Computed values

| Compound | Symmetry | Case | Theory | Remark | Result | lab value |
|---|---|---|---|---|---|---|
| Hg4Ag4Pd | I4/mmm | - | PBEsol | - | V/N 18.3 Å3/atom | - |
| Zr5TiN6 | P-6 | - | HSE06 | - | near-Fermi-level density of states (DOS, window half-width ≈ 0.4 eV) 0.397 states/eV per atom | - |
| Ca2Pt3AuGe4 | C222 | As substituting for Ge (site 1 of 3), 1 in 12 | PBEsol | - | near-Fermi-level density of states (DOS, window half-width ≈ 0.4 eV) 0.437 states/eV per atom | - |
| SrAuAg2 | R3m | (11-20) surface, 7.0 Å film | r²SCAN | - | mean nearest-neighbor separation 2.875 Å; height difference between the highest and lowest nuclei in the film 4.768 Å; shortest interatomic distance d_min 2.764 Å | - |
| K3B6O10Cl | R3m | neutral O vacancy (site 1 of 3), 60-atom cell | DSH | - | calculated width of the largest electronic gap close to EF 6.977 eV; calculated energy separation between the highest filled and lowest empty states 6.977 eV | - |
| NbIrCu4 | F-43m | Ru_Cu, substituted fraction x = 1/16 | r²SCAN+rVV10 | - | substitution energy 1.11 eV | - |
| Cs2ZnCl3F2 | Amm2 | - | SevenNet-l3i5 (machine-learned potential) | - | bulk modulus K 11 GPa | - |
| CsAsH2(010) surface | Cm | d_slab = 14.8 Å | HSE06 | - | E_vac − E_CBM 1.35 eV | - |
| In2S3 | Cm | - | HSE06 | - | calculated width of the largest electronic gap close to EF 1.845 eV; calculated energy separation between the highest filled and lowest empty states 1.845 eV | In2S3 (β, I41/amd): band gap = 2.0 eV |
| Rb2NiAs2 | Cmcm | (100) surface, 6.8 Å film | HSE06 | - | calculated energy band gap 1.18 eV | - |
| RuNbO4(100) surface | P-42_1m | d_slab = 9.6 Å | HSE06 | doubtful | calculated energy band gap 0.88 eV | - |
| Hf2SnSe5Te | Cm | sheet, 1-layer-thick film | rVV10 | - | E_form -0.77 eV per atom | - |
| VAgAl2 | P4/mmm | neutral Al-on-Ag antisite, 32-atom cell | OFR2 | - | near-Fermi-level density of states (DOS, window half-width ≈ 0.4 eV) 0.546 states/eV per atom | - |
| LaScLu2S6 | Pmn2_1 | - | MS1 | doubtful: it includes the strain energy of another functional's geometry | E_form -2.12 eV per atom | - |
| Co2PtNi2(10-11) surface | R-3m | d_slab = 8.9 Å | PBEsol | - | near-Fermi-level density of states (DOS, window half-width ≈ 0.2 eV) 1.299 states/eV per atom; near-EF spin polarization -71.90 %; maximum local spin moment 1.971 Bohr magnetons | - |
| TiRu4Al3 | I4/mmm | neutral V_Ti, vs. pure elements, 32 atoms/cell | HSE06 | doubtful: it includes the strain energy of another functional's geometry | E_f 6.45 eV | - |
| Y2PtAl6Ge4 | R-3m | As_Ge (7-fold site), substituted fraction x = 1/16 | r²SCAN | - | cell parameter a 4.179 Å; c 51.37 Å; average distance from the dopant site to its 7 nearest neighbors 2.804 Å; change in average atomic volume -0.044 % | - |
| PdFe2Cu2Ni2 | P-1 | - | r²SCAN | - | V/N 12.0 Å3/atom | - |
| CsIn3 | F222 | neutral Cs vacancy (16-fold site), 24-atom cell | LDA | - | calculated energy separation between the highest filled and lowest empty states 0.000 eV | - |
| HfTaAg | P4/nmm | - | PBEsol | - | near-Fermi-level density of states (DOS, window half-width ≈ 0.2 eV) 0.834 states/eV per atom; modulus of rigidity (Hill average) 62.40 GPa; VRH Young's modulus 164.6 GPa; elastic stiffness coefficient c11 207.1 GPa; elastic stiffness coefficient c12 121.5 GPa; elastic stiffness coefficient c13 126.3 GPa | - |
| Nb2VRu6Zn3 | Immm | - | HSE06 | - | calculated energy band gap 0.00 eV | - |
| YFe4Ge2 | P42/mnm | - | PBEsol | - | V/N 13.6 Å3/atom | - |
| K3VO4(100) surface | I-42m | d_slab = 8.3 Å | r²SCAN+rVV10 | - | E_vac − E_CBM 2.03 eV | - |
| ZrTiSe4 | P2/m | Li_Ti, substituted fraction x = 1/4 | rVV10 | - | near-Fermi-level density of states (DOS, window half-width ≈ 0.4 eV) 0.446 states/eV per atom | - |
| InGeBr3(10-11) surface | R-3 | d_slab = 12.2 Å | HSEsol | - | calculated minimum vertical band gap 2.560 eV | - |
| TaCu2Zn3 | P4/mmm | - | r²SCAN | - | V/N 13.5 Å3/atom | - |
| MgPb2Sn2Se5 | Imm2 | (010) surface, 12.0 Å film | PET-OMat-S (machine-learned potential) | - | surface energy per unit area 0.08 J m⁻² | - |
| Y3GaSi3(010) surface | Imm2 | d_slab = 10.4 Å | r²SCAN | - | surface energy per unit area 1.60 J m⁻² | - |
| FeIrCo4 | Pmmm | Al_Fe, substituted fraction x = 1/6 | PBEsol | not the ground state | near-Fermi-level density of states (DOS, window half-width ≈ 0.4 eV) 1.410 states/eV per atom; near-EF spin polarization -19.03 %; total magnetic moment per cell 43.46 Bohr magnetons; maximum local spin moment 2.520 Bohr magnetons | - |
| TaIr7 | Fm-3m | neutral Ir vacancy (next to 10 Ir and 2 Ta), 32-atom cell, Ta-rich | r²SCAN | doubtful | E_f 1.94 eV | - |
| NbWS2Te2 | Cm | - | r²SCAN+D3(BJ) | - | V/N 22.5 Å3/atom | - |
| Nb3CrAl2C2 | P3m1 | (11-20) surface, 7.6 Å film | HSE06 | doubtful | vacuum work function 3.58 eV | - |